Simulation summary

## BiRhTiO6 (bismuth rhodium titanium oxide) (space group P312, No. 149)
DFT (r2SCAN) results
imaginary dielectric function ε_2 (interband only) at 3 eV: 4.4
imaginary dielectric function ε_2 (interband only) at 5 eV: 6.9

## intermetallic Ta4VMo5 (space group P4/mmm, No. 123)
DFT (r2SCAN) results
imaginary dielectric function ε_2 (interband only) at 3 eV: 20
imaginary dielectric function ε_2 (interband only) at 5 eV: 17

## intermetallic CaAg6Sn6 (space group Immm, No. 71)
DFT (r2SCAN) results
imaginary dielectric function ε_2 (interband only) at 3 eV: 12
imaginary dielectric function ε_2 (interband only) at 5 eV: 3.7

## Ta2NiSe4S2 (space group C2/m, No. 12)
r²SCAN+rVV10 results
imaginary dielectric function ε_2 (interband only) at 0.5 eV: 8.8
imaginary dielectric function ε_2 (interband only) at 0.75 eV: 7.1
imaginary dielectric function ε_2 (interband only) at 1 eV: 3.8
imaginary dielectric function ε_2 (interband only) at 1.25 eV: 6.1
imaginary dielectric function ε_2 (interband only) at 1.5 eV: 5.9
imaginary dielectric function ε_2 (interband only) at 2 eV: 8.7

## intermetallic ScTa2Al4 (space group I4/mmm, No. 139)
DFT (r2SCAN) results
imaginary dielectric function ε_2 (interband only) at 3 eV: 14
imaginary dielectric function ε_2 (interband only) at 5 eV: 11

## Ca2Ir2Ge2C (space group C2/m, No. 12)
DFT (r2SCAN) results
imaginary dielectric function ε_2 (interband only) at 0.5 eV: 30
imaginary dielectric function ε_2 (interband only) at 0.75 eV: 26
imaginary dielectric function ε_2 (interband only) at 1 eV: 20
imaginary dielectric function ε_2 (interband only) at 1.25 eV: 18
imaginary dielectric function ε_2 (interband only) at 1.5 eV: 16
imaginary dielectric function ε_2 (interband only) at 2 eV: 13

## CeReB4 (cerium rhenium boride) (space group Pbam, No. 55)
DFT (r2SCAN) results
imaginary dielectric function ε_2 (interband only) at 0.5 eV: 41
imaginary dielectric function ε_2 (interband only) at 0.75 eV: 37
imaginary dielectric function ε_2 (interband only) at 1 eV: 30
imaginary dielectric function ε_2 (interband only) at 1.25 eV: 20
imaginary dielectric function ε_2 (interband only) at 1.5 eV: 22
imaginary dielectric function ε_2 (interband only) at 2 eV: 16

## intermetallic Ag6InGa8 (space group R-3, No. 148)
DFT (r2SCAN) results
imaginary dielectric function ε_2 (interband only) at 3 eV: 9.3
imaginary dielectric function ε_2 (interband only) at 5 eV: 3.4

## intermetallic TiVAl2 (space group P4/mmm, No. 123)
DFT (r2SCAN) results
imaginary dielectric function ε_2 (interband only) at 3 eV: 13
imaginary dielectric function ε_2 (interband only) at 5 eV: 7.6

## Sr2PtAlO6 (strontium platinum aluminum oxide) (space group P-1, No. 2)
DFT (r2SCAN) results
imaginary dielectric function ε_2 (interband only) at 3 eV: 0.90
imaginary dielectric function ε_2 (interband only) at 5 eV: 3.3

## intermetallic SrAu4Sn12 (space group Im-3, No. 204)
DFT (r2SCAN) results
imaginary dielectric function ε_2 (interband only) at 0.5 eV: 66
imaginary dielectric function ε_2 (interband only) at 0.75 eV: 57
imaginary dielectric function ε_2 (interband only) at 1 eV: 46
imaginary dielectric function ε_2 (interband only) at 1.25 eV: 53
imaginary dielectric function ε_2 (interband only) at 1.5 eV: 52
imaginary dielectric function ε_2 (interband only) at 2 eV: 32

## Ta3AlC2 MAX phase
DFT (r2SCAN) results
imaginary dielectric function ε_2 (interband only) at 0.5 eV: 41
imaginary dielectric function ε_2 (interband only) at 0.75 eV: 32
imaginary dielectric function ε_2 (interband only) at 1 eV: 30
imaginary dielectric function ε_2 (interband only) at 1.25 eV: 24
imaginary dielectric function ε_2 (interband only) at 1.5 eV: 22
imaginary dielectric function ε_2 (interband only) at 2 eV: 36

## La6Zn5Si (lanthanum zinc silicide) (space group Cmmm, No. 65)
DFT (r2SCAN) results
imaginary dielectric function ε_2 (interband only) at 3 eV: 11
imaginary dielectric function ε_2 (interband only) at 5 eV: 5.4

## YCr2Si2C (space group P4/mmm, No. 123)
DFT (r2SCAN) results
imaginary dielectric function ε_2 (interband only) at 0.5 eV: 57
imaginary dielectric function ε_2 (interband only) at 0.75 eV: 53
imaginary dielectric function ε_2 (interband only) at 1 eV: 35
imaginary dielectric function ε_2 (interband only) at 1.25 eV: 23
imaginary dielectric function ε_2 (interband only) at 1.5 eV: 21
imaginary dielectric function ε_2 (interband only) at 2 eV: 14

## intermetallic MgGa5 (space group Cm, No. 8)
DFT (r2SCAN) results
imaginary dielectric function ε_2 (interband only) at 0.5 eV: 254
imaginary dielectric function ε_2 (interband only) at 0.75 eV: 141
imaginary dielectric function ε_2 (interband only) at 1 eV: 107
imaginary dielectric function ε_2 (interband only) at 1.25 eV: 61
imaginary dielectric function ε_2 (interband only) at 1.5 eV: 43
imaginary dielectric function ε_2 (interband only) at 2 eV: 24

## LaSn2Sb (lanthanum tin antimonide) (space group P4/mmm, No. 123)
r²SCAN+rVV10 results
imaginary dielectric function ε_2 (interband only) at 3 eV: 13
imaginary dielectric function ε_2 (interband only) at 5 eV: 5.5